Simulation summary

PtRh2V in No. 40, neutral antisite rhodium on the vanadium sublattice (Rh_V), 32-atom host supercell | GGA-PBEsol | electronic density of states near the Fermi level (within about 0.4 eV): 0.964 states/eV per atom
AsFeMn in No. 189, (10-10) slab, film thickness 5.4 Å | HSE | magnetization M: 2.33 μB per atom
I12NiSc7 in No. 148, neutral scandium monovacancy (V_Sc) (10-fold site), 40-atom host supercell | HSE (remark: doubtful) | calculated largest energy gap near the Fermi level: 0.599 eV
GeO (germanous oxide) in No. 44, freestanding sheet, 1L | MVS | electron affinity (EA): 3.09 eV